SevenNet-0 (machine-learned potential) run on CrRu2Co (P4/mmm), neutral Ru-on-Cr antisite, 32-atom cell, from the pure elements (remark: doubtful: it relaxed to a cell whose proportions differ from the given one's by over 8%) finished: formation energy = 0.36 eV
r²SCAN run on CsCu₄Se₃ (P4/mmm), neutral Se vacancy defect (8-fold site), 32-atom supercell, referenced to the pure elements finished: formation energy = 1.52 eV
rMS-RPBEl run on TiTa₂NbC₄ (P4/mmm), neutral C vacancy defect (next to 1 Nb, 4 Ta and 1 Ti), 32-atom supercell, referenced to the pure elements (remark: doubtful: it includes the strain energy of another functional's geometry) finished: formation energy = 0.68 eV
PET-OMat-S (machine-learned potential) run on SnPtS₃Te (P3m1), neutral Te vacancy defect, 24-atom supercell, referenced to the pure elements (remark: doubtful: it includes the strain energy of another functional's geometry) finished: formation energy = -0.31 eV